HISS run on InGaZnO4 (P2/m), vacancy of In next to interstitial H, with its cations ordered, on the In site with 6 O neighbours at a mean 2.19 Å, net spin 2 μB at charge +2 and 1 μB at charge +1 (remark: the same atoms are lower as another defect; one vibration describes it poorly; from an extrapolated curve; such values missed their lab check) finished: Huang–Rhys factor in charge state +2, starting from the geometry of charge state +1 = 110